When La3AlSe6 [Cmc2_1] is calculated with DFT-HSE06, the calculated lowest direct bandgap is 2.62 eV and the calculated E_g (with SOC) is 2.59 eV.

We ran r2SCAN+rVV10 on a (111)-oriented surface of Cr3Si-type Nb3Al and found that its surface energy γ is 2.42 J/m^2.

We ran r2SCAN+rVV10 on HfTiN2 [P4/mmm] and found that its shear modulus is 186 GPa and its Young's modulus is 459 GPa.

We ran DFT-r2SCAN on Ti5Re11 [Pm-3m] and found that its mean atomic volume is 14.8 Å^3/atom.